First-principles data

TaNbN2 (space group I41/amd)
functional: MACE-MPA-0 (machine-learned potential)
remark: without LO-TO splitting
top zone-centre optical mode: 451 cm-1

Pb2SSe (space group R-3m), under biaxial strain of +0.75% in the (0001) plane
functional: PBE
remark: without LO-TO splitting
top zone-centre optical mode: 180 cm-1